According to r2SCAN+rVV10, the silicon (111) surface, fully fluorine-terminated with one F per top Si atom, after adsorbing 1.7 F per nm² (1.15 nm² cell) (remark: a rebuilt layer, which a real surface needn't reach; from a provisional projection) has a mean F-Si ICOHP for added F bonded to 1 Si of -8.26 eV and a mean ICOBI per F–Si bond, added F with 1 Si neighbours of 0.65.

According to r2SCAN+rVV10, a rearranged form of α-cristobalite SiO2(101) with NH2, after adsorbing 4.9 HF per nm² (1.63 nm² cell) (remark: from a provisional projection; the surface is metastable, as it has a lower form) has a mean F-Si ICOHP for added F bonded to 1 Si of -8.11 eV and a mean ICOBI per F–Si bond, added F with 1 Si neighbours of 0.59.